Sb2Se2Te [R3m, rhombohedral] (+1.5% shear deformation between [11-20] and [1-100]) was studied in HSE06+D3, where its calculated band-gap energy equals 0.64 eV.
KCO2H [Cmcm, orthorhombic] ((100) biaxial strain, ε = -2%) was studied in DFT-HSE06, where its calculated band-gap energy equals 6.26 eV.
Within optB88-vdW, RuMoNb6 [Pmmm, orthorhombic] is found to have a calculated band-gap energy of 0.00 eV.
Within DFT-HSE06, V3Te [I-42m] is found to have a calculated band-gap energy of 0.00 eV.